Computed values

boundary diffusion of Cl in fcc Cu along the Σ11 (332)[1-10] symmetric tilt boundary was studied in r²SCAN (remark: this method missed its lab check), where its substitutional chlorine energy relative to the most stable chlorine state there equals 0.00 eV, its energy difference between the substitutional Cl–vacancy pair on Cu sites and the most stable state of Cl there equals 0.16 eV and its Cl interstitial(cy) energy relative to the Cl ground-state configuration there equals 0.60 eV.
Within GGA-PBEsol, bulk diffusion of Cl in Ir (remark: the same calculation in r2SCAN missed its lab check) is found to have a substitutional chlorine energy relative to the most stable chlorine state there of 0.00 eV and an energy difference between the substitutional Cl–vacancy pair on Ir sites and the most stable state of Cl there of 0.20 eV.